tetragonal FeCo2Ni9 intermetallic (P4/mmm), P = 4 GPa
functional: r2SCAN
mean atomic volume: 10.5 Å3/atom

orthorhombic yttrium scandium gallium nitride (Y2ScGaN4) (Cmmm)
functional: PBEsol
calculated bandgap: 0.52 eV

rhombohedral chromium nickel fluoride (CrNiF6) (R-3), under biaxial strain of -3% in the (0001) plane
functional: GAM
calculated bandgap: 0.00 eV

rhombohedral Ca2ReRh3 intermetallic (R-3m)
functional: OFR2
calculated bandgap: 0.00 eV

BiTaSe4 (C2/m)
functional: rev-vdW-DF2
mean atomic volume: 26.2 Å3/atom

Pb2AlBiO6 (Fm-3m)
functional: HSE06
density ρ: 9.772 g/cc
avg. NN distance r_NN: 2.115 Å
lattice constant a: 7.975 Å
avg. NN distance at the Pb site (12 neighbors): 2.821 Å

NiRhPdGa (F-43m)
functional: WC
mean density of states in a window of roughly ±0.2 eV centred on E_F: 1.112 states/eV per atom
average band velocity magnitude at E_F: 1.730 10⁵ m/s
spin polarization near the Fermi level: -69.54 %
highest spin moment of any atom: 0.621 μ_B

tetragonal Mg2La2Sb2P (I4/mmm)
functional: LDA
mean density of states in a window of roughly ±0.2 eV centred on E_F: 0.349 states/eV per atom